| compound | space group | case | functional | remark | result |
|---|---|---|---|---|---|
| HfF4(100) with one added HfF4 unit | - | reaction Hf* + 4 F* + 4 Zn(C2H5)2(g) → Hf(C2H5)4(g) + 4 ZnF(C2H5)(g) at the added Hf atom (originally bonded to 6 F), 1.52 nm² cell | RPBE//r2SCAN+rVV10 | r2SCAN+rVV10 missed its lab check on which materials etch | net reaction energy per atom removed 4.89 eV |
| gas-phase protolysis Ir(EtCp)(CO)2 + CH3OH → Ir(CH3O)(CO)2 + EtCpH | - | EtCpH: 1-ethylcyclopentadiene | transition-state theory with Eckart tunneling on r2SCAN-D4//ωB97X-D3(BJ) | the same calculation in ωB97M-V missed its lab check on rates; part of the path wasn't followed, so the barrier may be higher | decadic logarithm of the reaction rate constant in cm³ per molecule per second at 100 °C in the high-pressure limit -27.1; decadic logarithm of the reaction rate constant in cm³ per molecule per second at 200 °C in the high-pressure limit -23.1; decadic logarithm of the reaction rate constant in cm³ per molecule per second at 300 °C in the high-pressure limit -20.9; decadic logarithm of the reaction rate constant in cm³ per molecule per second at 400 °C in the high-pressure limit -19.8 |
| S adatom on bare TiC(100) | - | - | RPBE | the same calculation in r2SCAN+rVV10 missed its lab check on barriers | activation energy for adatom hopping along the easiest direction 0.647 eV |
| rutile tin(IV) oxide | P4_2/mnm | N interstitial defect, ground-state configuration along the migration path | hybrid DFT (HSE06) | not checked against measurements | defect relaxation volume in charge state +3 at EF = E_VBM 11.2 Å³; relaxation volume of the defect with charge +3, electron chemical potential at the CBM 37.7 Å³ |